DFT results

Calculations on Cs3Au2I in P4/mmm, No. 123 with PET-OMat-S (machine-learned potential) yield a G_VRH of 6.02 GPa, a Young's modulus E in the Hill approximation of 14.91 GPa, a C11 of 19.92 GPa, a C12 of 4.07 GPa, a C13 of 4.68 GPa and a C33 of 18.78 GPa. With Stillinger-Weber (force field), we obtain for Cd3Hg2SeTe4 in Imm2 a G_VRH of 18.72 GPa, a Young's modulus E in the Hill approximation of 49.21 GPa, a polycrystalline Poisson's ratio ν (Hill average) of 0.315, an isotropic aggregate V_P of 3.201 km s⁻¹, a shear sound speed (polycrystalline) of 1.664 km s⁻¹ and a Debye temperature (elastic) of 173.5 K. Calculations on Rh2P2SeS in P2_1, No. 4 with PET-OMAD-S+D3(BJ) (machine-learned potential) yield a G_VRH of 102.5 GPa, a Young's modulus E in the Hill approximation of 257.0 GPa, an ω_max(Γ) of the simulation cell of 431.1 cm-1, a mixing energy relative to RhPSe and RhPS in the P213 structure of 13.73 meV/atom, a polycrystalline Poisson's ratio ν (Hill average) of 0.254 and an isotropic aggregate V_P of 6.663 km s⁻¹. With MACE-MPA-0 (machine-learned potential), we obtain for HfZr2TiN4 in P-6m2, No. 187 a G_VRH of 145.0 GPa, a Young's modulus E in the Hill approximation of 363.2 GPa, a C11 of 459.3 GPa, a C12 of 132.1 GPa, a C13 of 126.5 GPa and a C33 of 516.9 GPa. Calculations on Pt4Al5In in Cm with PET-OMat-S (machine-learned potential) yield a G_VRH of 61.92 GPa, a Young's modulus E in the Hill approximation of 162.2 GPa, an ω_max(Γ) of the simulation cell of 360.5 cm-1, a mixing energy relative to Pt2In3 and Pt2Al3 in the P-3m1 structure of 29.20 meV/atom, a polycrystalline Poisson's ratio ν (Hill average) of 0.310 and an isotropic aggregate V_P of 4.727 km s⁻¹. Calculations on MoAl4 in I4/m, No. 87 with SevenNet-0 (machine-learned potential) (remark: doubtful: it relaxed to a cell whose proportions differ from the given one's by over 8%) yield a G_VRH of 14.14 GPa, a Young's modulus E in the Hill approximation of 40.74 GPa, a C11 of 144.5 GPa, a C12 of 117.2 GPa, a C13 of 100.9 GPa and a C33 of 120.1 GPa. With DFT-r2SCAN, we obtain for K2TlCl3 in Immm, No. 71 a G_VRH of 9.06 GPa, a Young's modulus E in the Hill approximation of 23.63 GPa, a polycrystalline Poisson's ratio ν (Hill average) of 0.304, an isotropic aggregate V_P of 3.087 km s⁻¹, a shear sound speed (polycrystalline) of 1.639 km s⁻¹ and a Debye temperature (elastic) of 171.9 K. Calculations on Hf3PTe3 in P2_1/m, No. 11 with SevenNet-0 (machine-learned potential) yield a G_VRH of 28.37 GPa, a Young's modulus E in the Hill approximation of 73.45 GPa, a polycrystalline Poisson's ratio ν (Hill average) of 0.294, an isotropic aggregate V_P of 3.276 km s⁻¹, a shear sound speed (polycrystalline) of 1.768 km s⁻¹ and a Debye temperature (elastic) of 201.4 K. Calculations on Cd2SePo in I-42d with DFT-PBEsol yield a G_VRH of 12.70 GPa, a Young's modulus E in the Hill approximation of 34.70 GPa, a C11 of 53.67 GPa, a C12 of 37.91 GPa, a C13 of 38.10 GPa and a C33 of 52.79 GPa. Calculations on HfSnS4 in Pmc2_1, No. 26 with rVV10 yield a G_VRH of 19.39 GPa, a Young's modulus E in the Hill approximation of 49.50 GPa and a polycrystalline Poisson's ratio ν (Hill average) of 0.277. With PET-OMat-S+D3(BJ) (machine-learned potential), we obtain for CdHg6SeTe6 in Imm2 a G_VRH of 13.21 GPa, a Young's modulus E in the Hill approximation of 35.73 GPa, a polycrystalline Poisson's ratio ν (Hill average) of 0.352, an isotropic aggregate V_P of 2.779 km s⁻¹, a shear sound speed (polycrystalline) of 1.329 km s⁻¹ and a Debye temperature (elastic) of 137.0 K. Calculations on Co10CuNi in Cm, No. 8 with MACE-MPA-0 (machine-learned potential) yield a G_VRH of 88.30 GPa, a Young's modulus E in the Hill approximation of 229.8 GPa, an ω_max(Γ) of the simulation cell of 264.6 cm-1, a mixing energy relative to Co5Ni and Co5Cu in the Amm2 structure of 2.439 meV/atom, a polycrystalline Poisson's ratio ν (Hill average) of 0.301 and an isotropic aggregate V_P of 5.884 km s⁻¹. Calculations on BaMgS2O8 in R-3, No. 148 with DFT-PBEsol yield a G_VRH of 35.68 GPa, a Young's modulus E in the Hill approximation of 88.34 GPa, a C11 of 119.5 GPa, a C12 of 31.01 GPa, a C13 of 38.42 GPa and a C33 of 66.80 GPa. Calculations on La3Al4 in Immm, No. 71 with PET-MAD-S 1.6 (machine-learned potential) (remark: doubtful: it relaxed to a cell whose proportions differ from the given one's by over 8%) yield a G_VRH of 20.97 GPa, a Young's modulus E in the Hill approximation of 54.47 GPa, an ω_max(Γ) of the simulation cell of 313.7 cm-1, a polycrystalline Poisson's ratio ν (Hill average) of 0.299, an isotropic aggregate V_P of 3.985 km s⁻¹ and a shear sound speed (polycrystalline) of 2.134 km s⁻¹. Calculations on RbLiCdTe2 in I-4m2, No. 119 with PET-OMat-S (machine-learned potential) yield a G_VRH of 7.86 GPa, a Young's modulus E in the Hill approximation of 20.49 GPa, a polycrystalline Poisson's ratio ν (Hill average) of 0.304, an isotropic aggregate V_P of 2.477 km s⁻¹, a shear sound speed (polycrystalline) of 1.313 km s⁻¹ and a Debye temperature (elastic) of 135.5 K. With PET-OMat-S (machine-learned potential), we obtain for CuGaTe2 in P3m1 a G_VRH of 18.17 GPa, a Young's modulus E in the Hill approximation of 47.99 GPa, a C11 of 71.60 GPa, a C12 of 41.28 GPa, a C13 of 21.89 GPa and a C33 of 87.77 GPa. In the lab, CuGaTe2 (chalcopyrite, I-42d) shows a Young's modulus of 60.4 GPa (ultrasound). Calculations on Ti2FeAl3 in P6_3/mmc, No. 194 with SevenNet-l3i5 (machine-learned potential) yield a G_VRH of 65.28 GPa, a Young's modulus E in the Hill approximation of 169.0 GPa, a C11 of 227.0 GPa, a C12 of 107.1 GPa, a C13 of 83.08 GPa and a C33 of 235.2 GPa. Calculations on LiScZrCoCu2Al3 in Pm, No. 6 with PET-OMat-S (machine-learned potential) yield a G_VRH of 34.90 GPa, a Young's modulus E in the Hill approximation of 93.08 GPa, an ω_max(Γ) of the simulation cell of 357.1 cm-1, a polycrystalline Poisson's ratio ν (Hill average) of 0.334, an isotropic aggregate V_P of 5.425 km s⁻¹ and a shear sound speed (polycrystalline) of 2.711 km s⁻¹. Calculations on Sc4Ru3Si in P4/mmm, No. 123 with SevenNet-l3i5 (machine-learned potential) yield a G_VRH of 31.84 GPa, a Young's modulus E in the Hill approximation of 88.32 GPa, a C11 of 185.8 GPa, a C12 of 105.2 GPa, a C13 of 104.7 GPa and a C33 of 171.5 GPa. With DFT-HSE06, we obtain for SrCa2PSb in P4mm a G_VRH of 16.49 GPa, a Young's modulus E in the Hill approximation of 41.57 GPa, a C11 of 78.80 GPa, a C12 of 8.59 GPa, a C13 of 18.92 GPa and a C33 of 30.18 GPa. Calculations on Mg2ZrSc5Ru4 in I4/mmm, No. 139 with PET-MAD-S 1.6 (machine-learned potential) yield a G_VRH of 47.11 GPa, a Young's modulus E in the Hill approximation of 117.0 GPa, an ω_max(Γ) of the simulation cell of 313.4 cm-1, a mixing energy relative to MgSc3Ru2 and MgZr3Ru2 in the P4/mmm structure of -42.01 meV/atom, a polycrystalline Poisson's ratio ν (Hill average) of 0.242 and an isotropic aggregate V_P of 4.989 km s⁻¹. With MACE-MPA-0 (machine-learned potential), we obtain for Ir3RuO8 in R-3, No. 148 a G_VRH of 118.5 GPa, a Young's modulus E in the Hill approximation of 309.3 GPa, an ω_max(Γ) of the simulation cell of 558.1 cm-1, a mixing energy relative to RuO2 and IrO2 in the Pa-3 structure of 0.306 meV/atom, a polycrystalline Poisson's ratio ν (Hill average) of 0.305 and an isotropic aggregate V_P of 6.200 km s⁻¹. With SevenNet-0 (machine-learned potential), we obtain for VMoIr10 in Imm2, No. 44 a G_VRH of 72.28 GPa, a Young's modulus E in the Hill approximation of 201.5 GPa, an ω_max(Γ) of the simulation cell of 212.8 cm-1, a mixing energy relative to MoIr5 and VIr5 in the P-62m structure of 2.290 meV/atom, a polycrystalline Poisson's ratio ν (Hill average) of 0.394 and an isotropic aggregate V_P of 4.567 km s⁻¹. Calculations on Sr2CN2F2 in P-3m1, No. 164 with DFT-PBEsol yield a G_VRH of 17.14 GPa, a Young's modulus E in the Hill approximation of 47.35 GPa, a C11 of 97.99 GPa, a C12 of 42.56 GPa and a C13 of 50.30 GPa.